Simulation summary

Ga6Se5S in P3m1, No. 156
functional: r2SCAN+D3(BJ)
mean atomic volume: 24 A^3/atom

Sn2As2Te5 in P-3m1, No. 164, -2% biaxial strain in the (0001) plane
functional: r2SCAN+rVV10
remark: without LO-TO splitting
highest Γ-point phonon frequency: 190 cm-1

AgSeO3 in P-1
functional: rVV10
remark: doubtful: the gap is so narrow that the bands may be crossed or inverted
calculated direct band gap: 0.373 eV

Be4Se3O in P-43m, No. 215, -1% uniaxial strain along [110]
functional: r2SCAN
mean atomic volume: 14 A^3/atom